According to DFT (r2SCAN), SrY4Zn5 [P4/mmm, #123] has a volume-normalized absorption cross section of a small nanosphere in water (400–700 nm) of 18 μm²/μm³ and a volume-normalized absorption cross section of a small nanosphere in water (700–1350 nm) of 7.3 μm²/μm³.
At the r2SCAN+rVV10 level, La6ScSe8 [Fm-3m, #225] shows a volume-normalized absorption cross section of a small nanosphere in water (400–700 nm) of 11 μm²/μm³ and a volume-normalized absorption cross section of a small nanosphere in water (700–1350 nm) of 28 μm²/μm³.
At the DFT (r2SCAN) level, Ca5Pd4In [P4/mmm, #123] shows a volume-normalized absorption cross section of a small nanosphere in water (400–700 nm) of 40 μm²/μm³ and a volume-normalized absorption cross section of a small nanosphere in water (700–1350 nm) of 4.1 μm²/μm³.
At the DFT (r2SCAN) level, BaAgAu2Zn [I-4m2] shows a volume-normalized absorption cross section of a small nanosphere in water (400–700 nm) of 30 μm²/μm³ and a volume-normalized absorption cross section of a small nanosphere in water (700–1350 nm) of 5.3 μm²/μm³.
At the DFT (r2SCAN) level, Co2NiGa8 [Cmmm] shows a volume-normalized absorption cross section of a small nanosphere in water (400–700 nm) of 14 μm²/μm³ and a volume-normalized absorption cross section of a small nanosphere in water (700–1350 nm) of 6.0 μm²/μm³.
According to DFT (r2SCAN), Sr3Pt2Au2Ge4 [Immm] has a volume-normalized absorption cross section of a small nanosphere in water (400–700 nm) of 24 μm²/μm³ and a volume-normalized absorption cross section of a small nanosphere in water (700–1350 nm) of 10 μm²/μm³.
At the DFT (r2SCAN) level, MgGa4Al3 [Pmma, #51] shows a volume-normalized absorption cross section of a small nanosphere in water (400–700 nm) of 2.2 μm²/μm³ and a volume-normalized absorption cross section of a small nanosphere in water (700–1350 nm) of 0.65 μm²/μm³.
At the DFT (r2SCAN) level, Sr2Ni4SnGe3 [P-4m2, #115] shows a volume-normalized absorption cross section of a small nanosphere in water (400–700 nm) of 28 μm²/μm³ and a volume-normalized absorption cross section of a small nanosphere in water (700–1350 nm) of 5.7 μm²/μm³.
At the DFT (r2SCAN) level, Zr2N [P-3m1] shows a volume-normalized absorption cross section of a small nanosphere in water (400–700 nm) of 17 μm²/μm³ and a volume-normalized absorption cross section of a small nanosphere in water (700–1350 nm) of 5.9 μm²/μm³.
According to r2SCAN+U, CoPtO2 [R-3m] has a volume-normalized absorption cross section of a small nanosphere in water (400–700 nm) of 16 μm²/μm³ and a volume-normalized absorption cross section of a small nanosphere in water (700–1350 nm) of 6.7 μm²/μm³.
According to r2SCAN+rVV10, AuBi2As [R-3m, #166] has a volume-normalized absorption cross section of a small nanosphere in water (400–700 nm) of 4.9 μm²/μm³ and a volume-normalized absorption cross section of a small nanosphere in water (700–1350 nm) of 1.2 μm²/μm³.
According to DFT (r2SCAN), Mg2MoRh5B2 [P4/mbm, #127] has a volume-normalized absorption cross section of a small nanosphere in water (400–700 nm) of 11 μm²/μm³ and a volume-normalized absorption cross section of a small nanosphere in water (700–1350 nm) of 5.3 μm²/μm³.
At the DFT (r2SCAN) level, ScNi2Zn3 [P6/mmm] shows a volume-normalized absorption cross section of a small nanosphere in water (400–700 nm) of 16 μm²/μm³ and a volume-normalized absorption cross section of a small nanosphere in water (700–1350 nm) of 6.4 μm²/μm³.
According to r2SCAN+rVV10, Ca2AgSb [P4/mmm, #123] has a volume-normalized absorption cross section of a small nanosphere in water (400–700 nm) of 22 μm²/μm³ and a volume-normalized absorption cross section of a small nanosphere in water (700–1350 nm) of 6.4 μm²/μm³.
According to DFT (r2SCAN), TaVWMo [F-43m, #216] has a volume-normalized absorption cross section of a small nanosphere in water (400–700 nm) of 11 μm²/μm³ and a volume-normalized absorption cross section of a small nanosphere in water (700–1350 nm) of 4.8 μm²/μm³.
According to DFT (r2SCAN), Ta4W3Pd [Pmmm, #47] has a volume-normalized absorption cross section of a small nanosphere in water (400–700 nm) of 13 μm²/μm³ and a volume-normalized absorption cross section of a small nanosphere in water (700–1350 nm) of 3.6 μm²/μm³.
According to DFT (r2SCAN), Zr5Ru6Sb [Immm, #71] has a volume-normalized absorption cross section of a small nanosphere in water (400–700 nm) of 8.5 μm²/μm³ and a volume-normalized absorption cross section of a small nanosphere in water (700–1350 nm) of 3.5 μm²/μm³.
According to DFT (r2SCAN), Sc10Sn4N3 [I4/mmm] has a volume-normalized absorption cross section of a small nanosphere in water (400–700 nm) of 16 μm²/μm³ and a volume-normalized absorption cross section of a small nanosphere in water (700–1350 nm) of 6.4 μm²/μm³.
At the DFT (r2SCAN) level, Sc6SnAs2Se3 [C2/m, #12] shows a volume-normalized absorption cross section of a small nanosphere in water (400–700 nm) of 16 μm²/μm³ and a volume-normalized absorption cross section of a small nanosphere in water (700–1350 nm) of 9.7 μm²/μm³.
At the DFT (r2SCAN) level, Pd2Pt5Cu [I4/mmm, #139] shows a volume-normalized absorption cross section of a small nanosphere in water (400–700 nm) of 13 μm²/μm³ and a volume-normalized absorption cross section of a small nanosphere in water (700–1350 nm) of 2.2 μm²/μm³.
At the DFT (r2SCAN) level, YPtGa2Al4 [P4/mmm, #123] shows a volume-normalized absorption cross section of a small nanosphere in water (400–700 nm) of 13 μm²/μm³ and a volume-normalized absorption cross section of a small nanosphere in water (700–1350 nm) of 5.0 μm²/μm³.
At the DFT (r2SCAN) level, FePd2Pt [P4/mmm, #123] shows a volume-normalized absorption cross section of a small nanosphere in water (400–700 nm) of 13 μm²/μm³ and a volume-normalized absorption cross section of a small nanosphere in water (700–1350 nm) of 3.2 μm²/μm³.
According to DFT (r2SCAN), CaCu5-type LaNi5 [P6/mmm] has a volume-normalized absorption cross section of a small nanosphere in water (400–700 nm) of 16 μm²/μm³ and a volume-normalized absorption cross section of a small nanosphere in water (700–1350 nm) of 4.0 μm²/μm³.
At the DFT (r2SCAN) level, Nd2ReC2 [Pnma, #62] shows a volume-normalized absorption cross section of a small nanosphere in water (400–700 nm) of 17 μm²/μm³ and a volume-normalized absorption cross section of a small nanosphere in water (700–1350 nm) of 6.2 μm²/μm³.